Calculated properties

Na2Li2V4SeS7 (Cm, #8) | GW (G₀W₀@r2SCAN) | calculated band gap: 0.80 eV